Calculated properties

r²SCAN gives the (111) surface of Fe2Ni3Pt3 (Im-3m) a surface energy σ of 1.9 J m-2.
r²SCAN predicts that Ca3Tm12H4O12F14 (P-3m1) has an elastic shear modulus of 61 GPa and a Young's modulus of elasticity of 155 GPa.
r²SCAN predicts that Hf2TiB4N (R-3m) has an incompressibility of 262 GPa.
r²SCAN gives Lu3GeS2 (C2/c) an elastic shear modulus of 64 GPa and a Young's modulus of elasticity of 155 GPa.
r²SCAN gives CaMgZn4Al4Ge4 (P-3m1) an electrical resistivity at 300 K of 13 μΩ·cm.
r2SCAN+rVV10 gives Zn2AsCl (I-42d) a magnetic moment per atom of 0.0 μ_B/atom.
Boltzmann equation in r2SCAN predicts that SnGe5Si4 (P1) has a relative coherence contribution to the lattice thermal conductivity at 300 K (BTE, r2SCAN) of 0.22 %, a κ_ph anisotropy ratio (max/min, 300 K, r2SCAN-BTE) of 1.05, a lowest directional κ_L at 300 K (r2SCAN, phonon BTE) of 25.36 W m⁻¹ K⁻¹, a mean phonon Γ/ω at 300 K (r2SCAN BTE) of 0.38 % and a r2SCAN direction-averaged lattice thermal conductivity κ_L at 300 K of 25.9 W m⁻¹ K⁻¹.
r²SCAN gives a V2Mo6MnFe(11-20) slab (R3m) a surface energy σ of 2.7 J m-2.
r2SCAN+rVV10 gives Ge5Te6Cl8 (P-3) a transparency bandwidth above the lowest plasmon energy of 0.00 eV, a width of the photon-energy range with indefinite permittivity of 0.85 eV, a chroma C* of 7, a CIELAB lightness of 59, an a* (redness/greenness) of -7 and a CIE 1976 colour parameter b* of 0.0.
r²SCAN predicts that LaGe3Sb3Se9S3 (R3c) has a magnetic moment per atom of 0.0 μ_B/atom.
r2SCAN+U predicts that Ni17O24 (P2/m) has a magnetic moment per atom of 0.0 μ_B/atom.
r2SCAN, quasi-harmonic to first order predicts that Li6BeO4 (P63mc) has a r²SCAN orientation-averaged coefficient of linear thermal expansion at 300 K of 17.3 ×10⁻⁶ K⁻¹, a thermodynamic Gruneisen parameter γ_th at T = 300 K from the r2SCAN meta-GGA of 1.27 and an isochoric temperature derivative of pressure at 300 K from r2SCAN of 4.68 MPa/K.
r2SCAN+U gives FeAlF6 (R-3) a largest atomic magnetic moment of 4.13 Bohr magnetons, a saturation magnetic polarisation J_s of 0.00 T and a lowest energy among non-FM spin configurations, referenced to FM of -2 meV per magnetic atom.
DD-r2SCANH with spin-orbit coupling predicts that NaMg2AlSe4 (Pmn21) has a DD-r²SCANH direct–fundamental gap difference E_g,dir − E_g of 0.00 eV.
r2SCAN+rVV10 gives InSb2S4Cl (C2/m) a ρ of 4.74 g/cm3, an energy relative to competing phases of 28 meV/atom and an E_coh of 3.32 eV atom⁻¹.
HSE06 predicts that AgZn2AlO4 (I-42m) has a computed direct band gap of 2.38 eV, a ρ of 5.59 g/cm3 and an energy relative to competing phases of 87 meV/atom.